DFT results

PBEsol run on LuBiO4 [P2_1/c], +1% uniaxial strain along [001] finished: energy relative to the unstrained cell = 0.746 meV/atom, uniaxial stress, positive in tension = 1.844 GPa
r²SCAN run on Cu9Cd2Ge [P4/mmm] finished: density = 9.159 g/cm³, mean distance to the nearest neighbour = 2.603 Å, lattice constant a = 3.810 Å, lattice constant c = 10.86 Å, mean distance from the Cd site to its 12 nearest neighbours = 2.679 Å
HLE16 run on SiP2O6F2 [P-3], +1.5% biaxial strain in the (0001) plane finished: electron effective mass = 0.90 m_e
HSE12 run on Pt2Ge2TeSe [P21] finished: calculated band gap = 0.67 eV
evGW@r2SCAN run on HfZr2TiO8 [C222], +3% biaxial strain in the (010) plane finished: calculated band gap = 5.48 eV
BEEF-vdW run on Zr5Al3C [P6_3/mcm] (remark: doubtful: it includes the strain energy of another functional's geometry) finished: formation energy = -0.53 eV/atom
r2SCAN+SOC run on InSnCu2 [P-3m1], P-3m1 order with 25% unlike pairs (remark: doubtful: it includes the strain energy of another functional's geometry) finished: energy relative to the P-3m1 order with 50% unlike pairs = 5.749 meV/atom
PBEsol+SOC run on Li3NpSe4 [Fmmm] finished: density of states within about 0.4 eV of the Fermi level = 0.590 states/eV per atom, largest spin moment on one atom = 2.173 μB, largest orbital moment on one atom, in size = 2.233 μB